Q: What does WC give for the (010) face of W2MoVO8 (space group Cmmm) (6.8 Å thick) (remark: doubtful)?
A: The net magnetization is 0.08 μB per atom.